First-principles data

Formula & Symmetry & Method & Remark & Formation energy per atom [eV per atom] \\
\hline
intermetallic Ru$_4$CoAl$_5$ & No. 123 & RPA@PBEsol & doubtful: it includes the strain energy of another functional's geometry & -0.60 \\
YSc$_2$InN (yttrium scandium indium nitride) & No. 123 & BLYP & - & -1.15 \\